A Se-on-C substitution (SeC) in beta-carborundum (charge +2, no free-carrier scattering, 1e20 defects/cm³) was studied in PBEsol (partly with r²SCAN force constants) + T-matrix and Boltzmann transport (remark: the same calculation in r2SCAN missed its lab check on dopants that give free carriers; may not be converged in the phonon mesh), where its lattice thermal conductivity at 300 K (with only the defect's mass change) equals 212 W/(m K).